Simulation summary

an MFM capacitor at V = 0 (film: Pca21 Hf₀.₅Zr₀.₅O₂ (001), both electrodes: RuO₂ (100) with O termination) (8 cation planes thick, ordered alloy, rutile RuO2 strained to fit the film, abrupt single-domain model, polarization counted from cubic fluorite, with 1/2 O added and 1/2 H added for each outermost cation at its top interface, polarized toward the top interface) was studied in PBEsol with a finer k-mesh on r2SCAN+rVV10 geometries (remark: not checked against measurements; an energy is sensitive to spin; the reference film became distorted at an interface; includes any change in the interface's reconstruction), where its energy of OH addition to the stoichiometric interface with respect to O₂ and H₂ at 0 K, uncorrected equals -2.19 eV per OH added.

Within spin-polarized r2SCAN+rVV10 on geometries relaxed without spin, an MFM capacitor at V = 0 (film: Pca21 HfO₂ (001), both electrodes: TiN (111) with Ti termination) (8 cation planes thick, rock-salt TiN strained to fit the film, abrupt single-domain model, polarization counted from cubic fluorite, with 1/2 O added and 1/2 H added for each outermost cation at its top interface, polarized toward the top interface) (remark: not checked against measurements; includes any change in the interface's reconstruction) is found to have an energy of OH addition to the stoichiometric interface with respect to O₂ and H₂ at 0 K, uncorrected of -6.62 eV per OH added.